Computed values

According to DD-PBE0 on HSE06 geometries, an Ag_Ga center in GaN (gallium(III) nitride) (charge 0, spin 1, about Cs symmetry, nucleus: Ga with 4 N at 1.93 to 1.95 Å, 1.93 Å from the atom with the most spin, mean of 2 alike) (remark: the isotropic part lacks core polarization) has a ⁶⁹Ga isotropic hyperfine coupling of -32.8 MHz and a ⁶⁹Ga anisotropic hyperfine parameter b (A∥ = a + 2b) of -0.60 MHz. According to r2SCAN on HSE06 geometries, an Ag_Ga center in β-gallium(III) oxide (space group C2/m) (charge +1, spin 1/2, on the Ga site with 6 O at a mean 2.00 Å, about C1 symmetry, nucleus: Ga with 6 O at 1.93 to 2.04 Å, 4.97 Å from the atom with the most spin) (remark: the isotropic part lacks core polarization; in a test radical the isotropic part was over 25% off the all-electron value) has a ⁶⁹Ga isotropic hyperfine coupling of -22.3 MHz and a ⁶⁹Ga anisotropic hyperfine parameter b (A∥ = a + 2b) of 0.60 MHz.